Computed values

crystal; case; theory; remark; average interatomic distance in the bonds that stretch [Å]
low-cristobalite SiO2(101) (single-silanol coverage: 4.9 nm⁻²); "band of the antisymmetric Si-C stretch of CH3 bonded to Si (mixed with the rock of CH3 bonded to Si; skeletal bend at Si bonded to two C, N and O; one mode per cell) at the reacting site after the step O-H* + SiMe2(NMe2)2 → O-SiMe2(NMe2)* + HNMe2, 1.6 nm² surface cell"; DFT-PBEsol; the product may have lower forms; 1.857